Calculated properties

* HfPdCuIn [F-43m]: PET-OMAD-S (machine-learned potential) shear modulus (Hill average) 42.29 GPa, Young's modulus (Hill average) 115.1 GPa, elastic constant C11 163.9 GPa, elastic constant C12 125.2 GPa, elastic constant C44 70.85 GPa, Poisson's ratio (Hill average) 0.361